According to SevenNet-0 (machine-learned potential), monoclinic Sr$_{6}$Ag$_{3}$AlSn$_{2}$ [C2] (under uniaxial strain of -1% in the [001] direction) has an energy relative to the unstrained cell of 0.335 meV/atom and a uniaxial stress, positive in tension of -0.313 GPa. According to MACE-MPA-0 (machine-learned potential), trigonal ordered Mg$_{0.5}$Zn$_{0.5}$Se [P3m1] (under uniaxial strain of -2% in the [0001] direction) has an energy relative to the unstrained cell of 2.228 meV/atom and a uniaxial stress, positive in tension of -1.362 GPa. According to N12, rhombohedral LaAuO$_{2}$ [R$\bar{3}$m] (ε$_{biax}$ = +1.5% in the (0001) plane, all other strains zero) has an energy relative to the unstrained cell of 4.914 meV/atom and a mean in-plane stress, positive in tension of 3.069 GPa. At the TM level, orthorhombic ordered AlAs$_{0.6}$Sb$_{0.4}$ [Imm2] (ε$_{biax}$ = +2% in the (001) plane) shows an energy relative to the unstrained cell of 5.680 meV/atom and a mean in-plane stress, positive in tension of 1.786 GPa. At the PET-OMAD-S+D3(BJ) (machine-learned potential) level, monoclinic CdZn$_{2}$HgSeTe$_{3}$ [Cm] (ε$_{biax}$ = -1% in the (001) plane) shows an energy relative to the unstrained cell of 0.826 meV/atom and a mean in-plane stress, positive in tension of -0.474 GPa. At the PET-OMAD-S (machine-learned potential) level, γ-TaNO (ε$_{biax}$ = -1.2% in the (100) plane) shows an energy relative to the unstrained cell of 4.094 meV/atom and a mean in-plane stress, positive in tension of -4.113 GPa. According to r2SCAN, Mg2SiO4 [P-3m1] (+3.6% uniaxial strain along [11-20]) has an energy relative to the unstrained cell of 5.429 meV/atom and a uniaxial stress, positive in tension of 4.455 GPa. At the r2SCAN level, TiO2 [Pna21] (+2% uniaxial strain along [010]) shows an energy relative to the unstrained cell of 1.125 meV/atom and a uniaxial stress, positive in tension of 0.765 GPa.